Relaxed structures from a DFT study of these cases:
- N on O's site with added H near the interface of amorphous HfO2 on amorphous In3GaZn2O8
- N on O's site near the interface of amorphous HfO2 on amorphous In3GaZn2O8

They can include metastable forms and reference structures, such as a clean host or a free molecule. Learned potentials proposed many of the starting structures, and made any amorphous part.

A periodic cell (Ga10HHf40In30NO159Zn20, charge +6), relaxed in HSE06:
261
Lattice="11 0 0 0 11 0 0 0 26.6804" pbc="T T T"
In 1.735 9.23 0.272
O 4.38 5.763 0.357
O 5.071 10.998 0.53
Ga 0.844 4.057 0.737
O 3.488 8.268 0.749
In 9.663 1.8 0.921
O 10.517 5.365 0.903
Zn 5.034 1.86 1.08
O 0.443 7.75 1.129
O 7.03 5.305 1.426
Zn 6.932 7.401 1.434
O 7.452 9.634 1.468
O 8.891 7.338 1.638
In 9.639 9.389 1.77
In 1.893 0.924 1.942
O 0.6 2.583 1.902
O 0.718 10.184 1.912
O 1.964 5.042 1.957
In 4.851 9.503 1.965
In 3.67 6.519 2.12
Zn 7.21 0.414 2.187
In 8.899 5.225 2.307
O 9.249 0.397 2.431
O 3.551 2.136 2.426
Zn 5.884 4.124 2.373
Ga 0.754 6.422 2.402
O 6.408 2.271 2.477
O 9.179 3.186 2.783
O 5.396 7.615 2.776
O 3.12 10.394 2.957
Zn 3.007 3.797 3.238
O 2.124 7.29 3.352
O 4.602 5.022 3.486
O 5.778 10.699 3.533
O 10.529 5.857 3.646
In 1.566 9.209 3.701
Zn 4.235 0.857 3.808
Zn 7.734 2.406 3.873
In 10.998 3.39 3.949
O 10.307 9.097 3.903
O 7.945 5.596 4.245
O 0.678 1.302 4.265
In 9.97 0.137 4.427
In 9.259 7.364 4.55
In 5.823 6.548 4.611
O 8.026 0.643 4.843
O 1.845 3.948 4.772
O 7.315 8.045 4.904
In 6.642 9.892 5.241
O 3.499 1.321 5.5
O 7.107 3.063 5.628
O 9.847 3.628 5.705
Ga 8.134 4.606 5.816
O 3.927 6.951 5.774
O 1.883 9.334 5.809
In 2.675 5.312 6.055
In 1.541 1.105 6.161
O 6.357 5.455 6.326
O 10.039 7.755 6.446
O 4.811 9.711 6.44
O 10.629 0.098 6.516
Ga 3.394 8.516 6.558
Zn 5.49 3.566 6.724
In 7.694 1.365 6.774
Zn 0.201 9.225 6.832
Ga 4.31 0.433 6.878
O 7.515 10.313 7.109
O 5.662 1.523 7.38
O 3.777 4.171 7.378
O 1.147 5.622 7.418
In 10.796 4.079 7.522
O 8.833 5.165 7.548
O 2.806 0.36 7.936
O 0.798 2.254 7.894
Ga 9.282 6.962 7.851
Zn 6.381 6.212 8.014
O 8.798 2.028 8.353
O 3.014 8.198 8.41
In 10.38 0.679 8.607
O 7.698 7.514 8.553
O 6.236 3.824 8.669
O 0.389 9.806 8.808
Zn 1.519 6.825 8.897
In 7.214 9.49 8.924
Zn 2.315 2.034 9.104
Zn 5.779 1.886 9.315
In 8.137 3.799 9.335
O 10.5 7.098 9.271
In 4.275 4.538 9.366
In 2.38 9.946 9.504
O 10.144 4.345 9.702
O 5.508 6.236 9.733
O 9.051 10.152 9.748
O 4.049 2.532 9.887
O 6.344 0.154 10.037
O 2.827 5.952 10.15
Ga 10.469 8.886 10.283
In 4.135 7.617 10.431
O 2.082 0.689 10.601
Ga 9.838 6.063 10.737
O 6.232 8.726 10.715
O 10.253 1.372 10.773
O 1.287 8.281 10.814
In 8.266 0.632 11.02
O 7.35 2.521 10.967
O 1.716 3.273 10.968
O 3.798 9.552 11.037
O 8.093 5.269 11.054
O 9.123 7.765 11.289
In 10.764 3.278 11.402
In 7.012 6.979 11.372
Ga 5.458 10.285 11.519
H 5.917 1.786 11.793
In 3.314 2.063 11.834
Zn 0.695 0.389 11.852
In 2.118 5.086 11.9
O 10.931 5.4 12.079
O 3.933 4.09 12.218
O 10.672 9.814 12.18
O 5.319 1.208 12.315
Zn 7.392 3.888 12.305
O 5.047 6.857 12.448
O 7.607 10.576 12.719
In 1.149 8.36 12.875
O 9.196 3.161 12.988
In 8.99 8.895 13.101
O 2.207 0.974 13.326
Ga 4.827 5.221 13.289
O 9.941 1.265 13.448
N 8.978 2.006 13.458
O 2.096 6.454 13.473
O 5.093 10.035 13.506
O 7.459 7.589 13.655
O 0.914 3.74 13.823
O 6.389 4.378 13.765
O 10.488 7.576 13.924
Zn 5.61 8.171 13.861
Hf 6.367 0.465 14.316
Hf 0.133 5.653 14.273
Zn 3.246 10.464 14.25
O 2.288 8.771 14.577
Hf 1.142 2.004 14.812
O 4.194 5.309 15.032
O 5.128 1.948 15.051
O 9.41 5.223 15.187
Zn 7.922 6.61 15.303
O 0.652 10.876 15.348
O 8.053 0.177 15.408
Hf 3.042 6.998 15.385
O 4.833 8.014 15.606
Zn 9.894 0.293 15.687
Hf 5.719 3.904 15.75
O 10.404 2.254 15.754
O 1.273 6.016 15.934
O 2.431 2.466 16.18
O 7.423 2.704 16.244
O 3.115 10.779 16.206
O 5.797 10.8 16.177
O 6.785 5.441 16.408
Hf 9.201 3.704 16.546
Hf 1.491 9.707 16.768
Hf 4.326 1.235 16.885
O 7.66 7.926 16.884
Hf 5.797 8.908 17.17
O 4.662 3.37 17.332
O 2.522 7.864 17.254
Hf 7.68 0.879 17.353
O 10.785 8.209 17.354
O 0.108 4.172 17.554
O 9.491 10.709 17.601
Hf 1.967 3.333 17.941
Hf 0.835 6.532 17.924
O 8.687 4.759 18.121
O 9.137 2.104 18.22
O 5.91 1.26 18.336
Hf 9.026 8.763 18.298
Hf 7.052 6.027 18.357
O 5.352 7.396 18.42
O 4.502 9.874 18.494
O 7.223 10.01 18.452
O 1.286 10.688 18.458
O 3.309 1.872 18.657
O 2.238 5.142 18.773
O 0.818 2.152 19.072
Hf 10.455 0.57 19.277
O 5.989 4.794 19.319
Hf 5.222 3.005 19.509
Hf 10.067 3.71 19.471
O 10.712 5.876 19.542
O 8.355 7.211 19.45
Hf 3.713 8.141 19.511
O 1.557 7.656 19.678
O 10.049 9.486 19.906
Hf 5.884 10.688 20.046
Hf 2.498 0.672 20.133
O 6.814 2.436 20.508
O 4.503 1.017 20.716
O 9.819 1.96 20.687
O 8.674 4.525 20.666
O 3.643 6.542 20.725
O 2.695 9.697 20.731
Hf 1.56 5.735 20.763
O 5.059 9.018 20.913
O 0.615 0.179 20.99
O 0.488 3.979 21.034
O 4.287 3.688 21.18
Hf 9.297 6.347 21.173
Hf 0.692 9.064 21.216
O 7.354 10.607 21.32
O 2.283 1.915 21.725
O 0.139 6.979 21.859
Hf 7.509 3.475 22.008
Hf 0.291 2.117 22.135
O 8.042 7.606 22.087
Hf 4.428 5.482 22.323
O 6.437 5.192 22.401
O 2.269 5.613 22.615
Hf 4.157 2.139 22.693
Hf 3.891 9.127 22.663
Hf 8.206 9.521 22.669
O 1.955 8.558 22.82
O 10.226 9.394 22.758
O 8.894 5.348 23.044
O 4.221 0.022 23.122
O 6.214 2.34 23.238
O 8.937 2.6 23.255
O 4.801 7.373 23.291
O 0.597 0.663 23.711
O 4.061 4.02 23.676
O 0.458 3.242 23.818
Hf 7.293 6.574 23.823
Hf 1.377 6.874 23.901
O 8.634 10.896 24.239
O 7.299 8.626 24.264
O 3.219 1.795 24.565
Hf 9.741 4.2 24.555
Hf 7.549 1.68 24.672
Hf 10.522 10.229 24.694
O 6.152 0.177 24.935
O 10.951 5.899 24.916
O 3.744 9.185 24.86
O 5.771 5.8 24.996
O 2.828 6.301 25.098
O 0.607 8.492 25.248
Hf 4.146 0.101 25.282
Hf 1.195 1.879 25.266
O 8.046 3.495 25.452
O 8.447 6.219 25.481
Hf 3.859 4.333 25.645
Hf 4.52 7.383 25.625
Hf 7.312 9.873 26.075
O 10.87 0.537 26.186
O 10.606 3.099 26.19
O 9.316 9.122 26.215
O 2.178 3.482 26.284
Zn 6.781 4.673 26.298
O 5.283 3.189 26.42
Hf 10.052 7.09 26.377
O 2.397 0.281 26.52
O 7.959 0.947 26.629
O 6.067 8.291 26.563

A periodic cell (Ga10HHf40In30NO159Zn20, charge +5, net moment 1 μB), relaxed in HSE06:
261
Lattice="11 0 0 0 11 0 0 0 26.6804" pbc="T T T"
O 5.228 3.34 0.02
In 1.721 9.243 0.273
O 4.359 5.836 0.354
O 5.066 10.959 0.51
Ga 0.819 4.067 0.733
O 3.48 8.299 0.749
In 9.633 1.812 0.921
O 10.484 5.368 0.896
Zn 4.998 1.775 1.107
O 0.441 7.742 1.108
O 7.038 5.348 1.402
Zn 6.92 7.421 1.438
O 7.432 9.663 1.475
O 8.885 7.36 1.63
In 9.624 9.398 1.772
O 0.575 2.592 1.895
O 0.699 10.177 1.912
In 1.852 0.927 1.977
O 1.942 5.047 1.951
In 4.824 9.51 1.992
Zn 5.753 4.089 2.065
In 3.645 6.541 2.131
Zn 7.205 0.399 2.298
In 8.873 5.233 2.321
O 9.248 0.4 2.428
Ga 0.734 6.426 2.397
O 3.52 2.117 2.454
O 6.398 2.24 2.45
O 9.158 3.192 2.776
O 5.382 7.625 2.777
O 3.091 10.394 2.974
Zn 3.015 3.81 3.246
O 2.097 7.302 3.343
O 4.618 5.006 3.386
O 10.508 5.87 3.64
O 5.737 10.679 3.574
In 1.536 9.212 3.722
Zn 4.202 0.851 3.846
Zn 7.668 2.478 3.861
In 10.987 3.396 3.948
O 10.283 9.106 3.907
O 0.669 1.298 4.262
O 7.933 5.602 4.255
In 9.939 0.152 4.434
In 5.811 6.499 4.579
In 9.239 7.37 4.565
O 7.984 0.651 4.816
O 1.84 3.957 4.767
O 7.286 8.035 4.895
In 6.617 9.871 5.282
O 3.48 1.303 5.54
O 7.058 3.077 5.623
O 9.82 3.638 5.68
Ga 8.103 4.609 5.828
O 3.892 6.926 5.759
O 1.873 9.32 5.82
In 2.642 5.289 6.11
In 1.521 1.093 6.178
O 6.317 5.451 6.327
O 10.611 0.082 6.498
O 10.021 7.753 6.452
O 4.794 9.691 6.476
Ga 3.378 8.485 6.574
In 7.654 1.379 6.751
Zn 5.46 3.566 6.768
Ga 4.285 0.412 6.926
Zn 0.196 9.209 6.851
O 7.519 10.328 7.125
O 5.641 1.509 7.404
O 3.754 4.173 7.435
O 1.094 5.594 7.439
In 10.737 4.037 7.529
O 8.796 5.169 7.542
O 0.795 2.238 7.883
Ga 9.263 6.956 7.858
O 2.779 0.33 7.971
Zn 6.347 6.213 8.015
O 8.835 2.132 8.223
O 2.987 8.169 8.419
O 7.669 7.523 8.531
In 10.311 0.667 8.572
O 6.211 3.804 8.693
O 0.356 9.8 8.799
Zn 1.5 6.785 8.928
In 7.21 9.5 8.952
Zn 2.27 1.999 9.147
O 10.481 7.104 9.277
Zn 5.786 1.859 9.352
In 8.111 3.782 9.364
In 4.257 4.496 9.447
In 2.342 9.92 9.541
O 10.129 4.368 9.676
O 5.489 6.214 9.737
O 9.024 10.16 9.78
O 4.032 2.465 9.896
O 6.363 0.142 10.077
O 2.804 5.932 10.193
Ga 10.44 8.884 10.28
In 4.115 7.599 10.442
O 10.212 1.403 10.598
O 2.039 0.657 10.662
Ga 9.832 6.055 10.748
O 6.213 8.692 10.711
O 1.285 8.291 10.807
O 7.334 2.507 10.977
O 1.727 3.254 10.989
O 3.801 9.542 11.043
In 8.3 0.646 11.145
O 8.098 5.239 11.073
In 10.76 3.275 11.338
O 9.084 7.737 11.28
In 6.994 6.938 11.351
Ga 5.475 10.254 11.537
Zn 0.555 0.415 11.793
H 5.953 1.779 11.823
In 3.333 2.024 11.854
In 2.128 5.048 11.975
O 3.99 4.085 12.147
O 10.948 5.418 12.08
O 10.623 9.777 12.133
O 5.359 1.195 12.348
Zn 7.55 3.818 12.393
O 5.061 6.833 12.448
O 7.566 10.49 12.741
O 9.344 3.151 12.946
In 1.162 8.395 12.871
In 8.973 8.849 13.095
N 9.319 1.834 13.185
O 10.578 1.412 13.277
Ga 4.878 5.181 13.264
O 2.383 1.018 13.429
O 2.115 6.509 13.467
O 5.083 10.001 13.52
O 7.455 7.549 13.671
O 6.422 4.331 13.775
O 1.109 3.875 13.873
O 10.505 7.605 13.927
Zn 5.614 8.143 13.863
Hf 6.35 0.433 14.315
Hf 0.138 5.68 14.265
Zn 3.255 10.47 14.29
O 2.279 8.782 14.606
Hf 1.156 2.066 14.732
O 4.207 5.299 14.997
O 5.145 1.94 15.079
O 9.419 5.252 15.192
Zn 7.918 6.604 15.316
O 8.073 0.248 15.371
Hf 3.05 6.996 15.375
O 0.675 10.886 15.392
Zn 9.916 0.373 15.603
O 4.843 8.001 15.616
O 10.426 2.306 15.732
Hf 5.72 3.902 15.755
O 1.279 6.038 15.933
O 2.44 2.406 16.203
O 5.825 10.785 16.185
O 7.427 2.729 16.267
O 3.159 10.723 16.265
O 6.772 5.449 16.42
Hf 9.213 3.711 16.518
Hf 1.491 9.708 16.771
Hf 4.315 1.235 16.884
O 7.663 7.932 16.889
Hf 5.8 8.903 17.175
Hf 7.692 0.884 17.335
O 4.646 3.389 17.342
O 2.542 7.844 17.276
O 10.795 8.201 17.365
O 0.124 4.189 17.553
O 9.499 10.711 17.573
Hf 1.981 3.324 17.922
Hf 0.853 6.526 17.918
O 8.698 4.759 18.115
O 9.155 2.103 18.209
O 5.914 1.267 18.329
Hf 9.036 8.773 18.285
Hf 7.064 6.02 18.362
O 5.362 7.389 18.433
O 4.521 9.866 18.515
O 7.234 10.018 18.453
O 1.295 10.687 18.48
O 3.322 1.88 18.679
O 2.249 5.138 18.782
O 0.826 2.158 19.067
Hf 10.464 0.571 19.253
O 6 4.789 19.33
O 8.37 7.213 19.445
Hf 5.217 3.005 19.506
Hf 10.078 3.71 19.453
O 10.723 5.873 19.548
Hf 3.718 8.134 19.506
O 1.561 7.656 19.692
O 10.05 9.492 19.904
Hf 5.89 10.694 20.038
Hf 2.501 0.675 20.138
O 6.816 2.435 20.504
O 4.51 1.02 20.726
O 9.825 1.958 20.67
O 8.683 4.525 20.66
O 3.648 6.546 20.743
O 2.704 9.699 20.737
Hf 1.566 5.73 20.76
O 5.069 9.022 20.918
O 0.617 0.184 20.992
O 0.488 3.975 21.038
O 4.295 3.691 21.198
Hf 9.307 6.346 21.161
Hf 0.698 9.067 21.205
O 7.359 10.617 21.319
O 2.286 1.918 21.735
O 0.143 6.973 21.867
Hf 7.506 3.485 21.991
Hf 0.286 2.119 22.125
O 8.043 7.607 22.072
Hf 4.423 5.481 22.341
O 6.433 5.201 22.394
O 2.267 5.6 22.621
Hf 3.893 9.128 22.646
Hf 8.218 9.52 22.649
Hf 4.159 2.143 22.701
O 1.959 8.549 22.812
O 10.239 9.391 22.754
O 8.887 5.358 23.04
O 4.206 0.024 23.123
O 6.219 2.343 23.23
O 8.954 2.604 23.223
O 4.816 7.382 23.291
O 0.607 0.667 23.717
O 4.082 4.017 23.713
O 0.458 3.244 23.817
Hf 7.277 6.594 23.8
Hf 1.369 6.875 23.891
O 7.3 8.645 24.247
O 8.645 10.899 24.209
Hf 9.744 4.2 24.534
Hf 7.575 1.667 24.634
O 3.238 1.804 24.591
Hf 10.525 10.234 24.689
O 3.719 9.184 24.849
O 6.143 0.201 24.929
O 10.937 5.907 24.911
O 5.756 5.807 24.989
O 2.828 6.3 25.087
O 0.601 8.497 25.243
Hf 4.131 0.09 25.276
Hf 1.193 1.883 25.273
O 8.024 3.497 25.408
O 8.423 6.229 25.473
Hf 4.516 7.409 25.627
Hf 3.847 4.378 25.675
Hf 7.302 9.897 26.08
O 10.868 0.541 26.185
O 10.587 3.101 26.181
O 9.304 9.135 26.212
O 2.156 3.514 26.27
Zn 6.865 4.767 26.255
Hf 10.037 7.099 26.375
O 2.393 0.293 26.528
O 6.078 8.296 26.545
O 7.974 0.954 26.581

A periodic cell (Ga10HHf40In30NO159Zn20, charge +4), relaxed in HSE06:
261
Lattice="11 0 0 0 11 0 0 0 26.6804" pbc="T T T"
O 5.228 3.337 0.017
In 1.722 9.249 0.271
O 4.359 5.837 0.354
O 5.075 10.947 0.5
Ga 0.821 4.072 0.728
O 3.479 8.301 0.749
In 9.629 1.818 0.919
O 10.488 5.378 0.896
Zn 5.015 1.764 1.098
O 0.431 7.757 1.109
O 7.04 5.344 1.406
Zn 6.918 7.417 1.44
O 7.429 9.669 1.482
O 8.88 7.361 1.624
In 9.625 9.396 1.771
O 0.58 2.599 1.893
O 1.944 5.05 1.947
O 0.705 10.184 1.912
In 1.857 0.933 1.98
In 4.834 9.507 1.993
Zn 5.755 4.08 2.059
In 3.65 6.539 2.133
Zn 7.214 0.387 2.345
In 8.876 5.236 2.324
O 9.255 0.4 2.426
O 3.533 2.116 2.447
Ga 0.734 6.431 2.387
O 6.401 2.231 2.456
O 9.162 3.192 2.766
O 5.384 7.621 2.78
O 3.101 10.397 2.967
Zn 3.025 3.809 3.241
O 2.097 7.309 3.327
O 4.627 5.001 3.378
O 10.512 5.874 3.635
O 5.743 10.662 3.592
In 1.542 9.216 3.714
Zn 4.217 0.85 3.843
Zn 7.676 2.492 3.863
O 10.283 9.101 3.9
In 10.996 3.397 3.95
O 0.684 1.293 4.253
O 7.936 5.598 4.259
In 9.948 0.151 4.431
In 5.813 6.491 4.589
In 9.245 7.365 4.575
O 7.989 0.648 4.813
O 1.854 3.952 4.76
O 7.291 8.032 4.889
In 6.63 9.863 5.311
O 3.505 1.297 5.539
O 7.051 3.079 5.618
O 9.82 3.642 5.664
O 3.884 6.903 5.741
Ga 8.107 4.605 5.839
O 1.888 9.309 5.803
In 2.639 5.261 6.138
In 1.543 1.083 6.172
O 6.328 5.45 6.339
O 10.63 0.057 6.474
O 10.039 7.735 6.455
O 4.801 9.677 6.482
Ga 3.385 8.464 6.565
In 7.648 1.385 6.749
Zn 5.472 3.565 6.804
Zn 0.221 9.186 6.849
Ga 4.296 0.403 6.936
O 7.544 10.334 7.149
O 5.649 1.501 7.422
O 1.071 5.545 7.442
O 3.772 4.182 7.469
In 10.703 3.982 7.558
O 8.803 5.16 7.552
O 0.824 2.221 7.852
Ga 9.285 6.938 7.867
O 2.779 0.309 7.955
Zn 6.384 6.179 8.047
O 8.891 2.185 8.141
O 2.969 8.131 8.393
In 10.296 0.639 8.525
O 7.687 7.528 8.512
O 6.238 3.788 8.715
O 0.357 9.772 8.781
Zn 1.504 6.736 8.919
In 7.238 9.495 8.994
Zn 2.252 1.998 9.171
O 10.496 7.073 9.292
Zn 5.816 1.822 9.388
In 8.13 3.728 9.417
In 4.271 4.47 9.497
In 2.355 9.888 9.514
O 10.133 4.334 9.723
O 5.505 6.186 9.756
O 9.042 10.147 9.825
O 4.051 2.436 9.89
O 6.382 0.107 10.096
O 2.8 5.93 10.21
Ga 10.435 8.854 10.282
O 10.273 1.411 10.46
In 4.134 7.566 10.464
O 2.117 0.621 10.658
O 6.249 8.651 10.748
Ga 9.833 6.007 10.764
O 1.267 8.329 10.831
O 7.351 2.442 10.984
O 1.733 3.245 10.975
O 3.828 9.511 10.992
O 8.1 5.19 11.123
In 8.444 0.643 11.283
O 9.095 7.698 11.292
In 10.756 3.221 11.431
In 6.999 6.886 11.397
Ga 5.494 10.226 11.531
Zn 0.562 0.353 11.642
H 6.004 1.725 11.833
In 3.357 2.018 11.852
In 2.124 5.03 11.999
O 4.014 4.095 12.107
O 10.945 5.4 12.113
O 10.578 9.793 12.159
O 5.381 1.171 12.36
Zn 7.584 3.725 12.45
O 5.049 6.812 12.456
O 7.542 10.451 12.809
In 1.134 8.417 12.89
O 10.94 1.573 13.012
O 9.299 3.01 13.029
N 9.51 1.606 13.132
In 8.951 8.813 13.105
Ga 4.869 5.163 13.279
O 2.558 1.074 13.514
O 2.119 6.555 13.472
O 5.035 9.95 13.49
O 7.435 7.513 13.679
O 6.413 4.315 13.782
O 1.224 3.938 13.875
O 10.496 7.601 13.939
Zn 5.597 8.115 13.864
Hf 6.272 0.386 14.328
Hf 0.137 5.676 14.27
Zn 3.263 10.448 14.324
Hf 1.236 2.101 14.71
O 2.186 8.824 14.668
Zn 9.725 0.726 15
O 4.192 5.299 15.007
O 5.159 1.942 15.109
O 9.417 5.296 15.206
Zn 7.912 6.612 15.341
O 7.973 0.229 15.446
Hf 3.021 7.011 15.394
O 0.464 10.991 15.365
O 10.474 2.454 15.639
O 4.812 7.992 15.612
Hf 5.728 3.9 15.764
O 1.264 6.043 15.949
O 5.663 10.707 16.131
O 2.469 2.469 16.233
O 7.456 2.752 16.279
O 3.013 10.797 16.275
O 6.76 5.457 16.433
Hf 9.222 3.748 16.518
Hf 1.319 9.788 16.687
Hf 4.282 1.233 16.885
O 7.642 7.927 16.904
Hf 5.777 8.896 17.176
O 2.497 7.869 17.291
Hf 7.744 0.907 17.361
O 4.678 3.392 17.368
O 10.75 8.217 17.354
O 0.12 4.212 17.583
O 9.457 10.716 17.672
Hf 1.973 3.352 17.945
Hf 0.838 6.566 17.918
O 8.693 4.79 18.129
O 9.198 2.142 18.191
O 5.918 1.257 18.309
Hf 9.005 8.796 18.302
Hf 7.046 6.027 18.375
O 5.315 7.383 18.427
O 7.186 10.008 18.438
O 4.487 9.879 18.508
O 1.25 10.706 18.467
O 3.319 1.897 18.686
O 2.24 5.17 18.795
O 0.835 2.175 19.095
Hf 10.463 0.578 19.252
O 5.999 4.794 19.364
Hf 5.22 2.999 19.491
Hf 10.073 3.73 19.457
O 8.332 7.225 19.468
Hf 3.667 8.154 19.47
O 10.709 5.899 19.563
O 1.53 7.676 19.704
O 10.039 9.464 19.94
Hf 5.873 10.692 20.022
Hf 2.484 0.684 20.124
O 6.824 2.428 20.491
O 4.503 1.029 20.719
O 9.814 1.976 20.675
O 8.681 4.541 20.674
O 3.624 6.578 20.747
O 2.687 9.711 20.731
Hf 1.55 5.752 20.763
O 5.052 9.028 20.902
O 0.606 0.193 21.002
O 0.483 3.991 21.047
O 4.294 3.693 21.19
Hf 9.295 6.367 21.16
Hf 0.683 9.079 21.21
O 7.347 10.614 21.306
O 2.282 1.923 21.732
O 0.132 6.981 21.889
Hf 7.495 3.488 21.978
Hf 0.282 2.13 22.114
O 8.028 7.622 22.083
Hf 4.415 5.484 22.316
O 6.426 5.207 22.395
O 2.264 5.606 22.624
Hf 3.892 9.123 22.628
Hf 8.208 9.535 22.649
Hf 4.153 2.146 22.688
O 1.959 8.554 22.817
O 10.229 9.399 22.77
O 4.201 0.021 23.116
O 8.878 5.38 23.051
O 6.213 2.348 23.224
O 8.94 2.62 23.221
O 4.824 7.383 23.287
O 0.598 0.676 23.719
O 4.079 4.026 23.703
O 0.45 3.25 23.815
Hf 7.262 6.607 23.797
Hf 1.365 6.882 23.888
O 8.638 10.917 24.207
O 7.286 8.664 24.251
Hf 9.739 4.209 24.526
Hf 7.568 1.681 24.632
O 3.232 1.808 24.581
Hf 10.515 10.244 24.693
O 3.72 9.185 24.846
O 6.136 0.216 24.926
O 10.93 5.915 24.913
O 5.75 5.809 24.995
O 2.824 6.307 25.091
O 0.594 8.507 25.246
Hf 4.126 0.092 25.264
Hf 1.189 1.892 25.268
O 8.025 3.507 25.413
O 8.408 6.25 25.479
Hf 4.512 7.413 25.626
Hf 3.853 4.384 25.667
Hf 7.288 9.912 26.088
O 10.868 0.552 26.189
O 10.585 3.11 26.181
O 9.294 9.147 26.213
O 2.157 3.523 26.262
Zn 6.871 4.782 26.255
Hf 10.029 7.108 26.372
O 2.396 0.298 26.525
O 7.971 0.963 26.577
O 6.074 8.298 26.552
